Computed values

MoCr5AlGa in No. 25, +2.4% (001) biaxial strain | r2SCAN (remark: doubtful) | mean distance to the nearest neighbour 2.340 Å | shortest distance from Al to its first shell of neighbours 2.580 Å | longest distance from Al to its first shell of neighbours 2.651 Å